First-principles data

* a-InGaZnO4 model prepared by cooling at 270 K/ps, Ga atom (with a share of the trapped electrons; neighbours O at 1.84, 1.91 and 1.95 Å; nearest metal Ga at 2.46 Å; 3.04 Å from the defect) at interstitial H (charge -1; as a hydroxyl; nearest metals Zn at 2.6 Å, In at 2.6 Å, In at 2.7 Å, Ga at 3.0 Å and In at 3.4 Å): r2SCAN (remark: such values missed their lab check; a learned potential made the glass; metals trap two of the electrons, and in HSE06 such forms are almost never as stable as charge +1) quadrupole coupling C_Q of ⁷¹Ga -30.0 MHz, field-gradient asymmetry η 0.28
* hydroxylated (101) surface of α-cristobalite SiO2, 4.9 OH nm⁻², all single silanols, reaction O-SiPh(OMe)2* + H2O + H2O → O-SiPh(OH)(OMe)* + MeOH + H2O (co-reactant's ligand exchange; following O-H* + SiPh(OMe)3 → O-SiPh(OMe)2* + MeOH; the grafted Si is bonded to one O of the surface), 1.63 nm² cell: r²SCAN+rVV10 (remark: this method missed its lab check on barriers; a higher saddle may lie on the way) activation barrier (from the adsorbed state) 1.23 eV, transition-state energy (relative to the separated reactants) -0.15 eV, reverse barrier (from the adsorbed products) 0.97 eV, overall barrier (largest rise from any state to a later one, desorption included) 1.42 eV